DFT results

DFT (PBEsol) gives monoclinic Cd2Be4SOTe4 (space group C2) a lowest optical-branch frequency at the BZ center (negative for an imaginary mode) of -224.1 cm-1.
rVV10 gives cubic CTe2 (space group Pa-3) (3 GPa) a lowest optical-branch frequency at the BZ center (negative for an imaginary mode) of 25.25 cm-1.
DFT (r2SCAN) predicts that trigonal Pt3Pd2 (space group P-3m1) has a lowest optical-branch frequency at the BZ center (negative for an imaginary mode) of 24.19 cm-1.
DFT (r2SCAN) gives tetragonal CaMgAu2Sn (space group I-4m2) (in the unit cell of SrMgAu2Sn) a lowest optical-branch frequency at the BZ center (negative for an imaginary mode) of 43.39 cm-1.
DFT (PBEsol) gives tetragonal ordered Mg0.5Hg0.5GeAs2 (space group I-4) (-1.2% axial strain in the [001] direction) a lowest optical-branch frequency at the BZ center (negative for an imaginary mode) of 35.60 cm-1.
DFT (PBEsol) predicts that tetragonal Fe4Ag5 (space group I4/mmm) (in the unit cell of Fe4Pt5) has a lowest optical-branch frequency at the BZ center (negative for an imaginary mode) of 85.72 cm-1.
r²SCAN+D3(BJ) gives trigonal SnPtS2Se2 (space group P-3m1) (biaxially strained by +2% in the (0001) plane, cell otherwise fixed) a lowest optical-branch frequency at the BZ center (negative for an imaginary mode) of 23.26 cm-1.
DFT (PBEsol) predicts that K3AgC4N4 (space group R3c) has a lowest optical-branch frequency at the BZ center (negative for an imaginary mode) of 35.89 cm-1, a relative permittivity ε_r (electronic contribution, averaged over directions) of 2.525, a n_∞ (orientational average) of 1.589 and a n_e − n_o of -0.010.
PET-OMAD-S+D3(BJ) (machine-learned potential) gives LaAlWO6 (space group P312) a lowest optical-branch frequency at the BZ center (negative for an imaginary mode) of -151.5 cm-1.
DFT (PBEsol) predicts that orthorhombic MgIr3 (space group Imm2) ((001) plane strained biaxially by -0.75%) has a lowest optical-branch frequency at the BZ center (negative for an imaginary mode) of 122.8 cm-1.
DFT (r2SCAN) gives monoclinic Ta3Nb3As3Sb2P (space group C2) (6 GPa) a lowest optical-branch frequency at the BZ center (negative for an imaginary mode) of 86.15 cm-1.
DFT (PBEsol) gives MgLaScCd (space group F-43m) (+2% uniaxial strain along [100]) a lowest optical-branch frequency at the BZ center (negative for an imaginary mode) of 95.96 cm-1.